First-principles data

crystal & symmetry & method & remark & formation energy [eV/atom] & experiment \\
\hline
PtAgCu2 & #123 & r²SCAN+SOC & doubtful: it includes the strain energy of another functional's geometry & 0.0 & - \\
Mg2HfZn3 & P4/mmm & HSE06 hybrid DFT & doubtful: it includes the strain energy of another functional's geometry & -0.1 & - \\
Ni3C & #167 & PET-OMat-S (machine-learned potential) & - & 0.0 & Ni3C (hexagonal, R-3c): formation enthalpy 36 kJ/mol (298 K) \\
MgYSc4 & #123 & PET-OMat-S (machine-learned potential) & - & 0.0 & - \\
VRh3Ga2 & #123 & vdW-DF-C09 & doubtful: it includes the strain energy of another functional's geometry & -0.6 & - \\
LiInSi2O6 & #15 & vdW-DF & doubtful: it includes the strain energy of another functional's geometry & -2.4 & - \\
SrLaO4 & #12 & r2SCAN meta-GGA & - & -2.5 & - \\
YLuNi2In4 & #38 & MACE-MPA-0 (machine-learned potential) & - & -0.4 & - \\
SnAs & R3m & HSE06+D3(BJ) & doubtful: it includes the strain energy of another functional's geometry & 0.0 & - \\
FrRbK2Br4 & #10 & PET-MAD-S 1.6 (machine-learned potential) & - & -2.0 & - \\
BaMg2AgZn & #107 & r2SCAN meta-GGA & - & -0.2 & - \\
TaPt2 & #71 & r²SCAN+SOC & - & -0.8 & - \\
K3Ag5F8 & #38 & PET-MAD-S 1.6 (machine-learned potential) & - & -1.8 & - \\
Sr4SnPbS6 & #5 & LAK & doubtful: it includes the strain energy of another functional's geometry & -1.8 & - \\
NiAs-type IrSn & #194 & r²SCAN+rVV10 & doubtful: it includes the strain energy of another functional's geometry & -0.3 & - \\
V14PdIr & Pm-3m & optB88-vdW & doubtful: it includes the strain energy of another functional's geometry & -0.2 & - \\